According to DFT-HSE06, Be_i-Mn_Ga in wurtzite GaN [P63mc, no. 186] (charge +1, spin 5/2, about Cs symmetry, nucleus: Ga with 4 N at 1.90 to 1.96 Å, 3.0 Å from the atom with the most spin, mean of 2 alike) (remark: the isotropic part lacks core polarization) has an isotropic ⁶⁹Ga hyperfine coupling a of 7.67 MHz and an axial ⁶⁹Ga hyperfine coupling b (A∥ = a + 2b) of 0.76 MHz.